Calculated properties

- Y6ReO12 (space group #148): r²SCAN CBM effective mass 5.70 mₑ
- Cs4OsO6 (space group #167): r²SCAN CBM effective mass 3.60 mₑ
- CsNaHgSe2 (space group #67): r2SCAN+rVV10 CBM effective mass 0.39 mₑ
- NiSb2Se4 (space group #12): r2SCAN+rVV10 CBM effective mass 0.90 mₑ
- Rb2NbI2Cl4 (space group #69): r2SCAN+rVV10 CBM effective mass 1.50 mₑ
- Tl4SmY3S8 (space group #166): r2SCAN+rVV10 CBM effective mass 0.94 mₑ
- Rb2KGaBi2 (space group Ibam): r2SCAN+rVV10 CBM effective mass 0.10 mₑ
- NaNp2F7 (space group #12): r²SCAN CBM effective mass 16.00 mₑ